Within r2SCAN+rVV10, SiYAlOx glass (Si:Y:Al = 47:31:22) (remark: a learned potential made the glass) is found to have a harmonic phonon specific heat at 500 K of 0.759 J/(g K) and a harmonic phonon specific heat at 600 K of 0.799 J/(g K).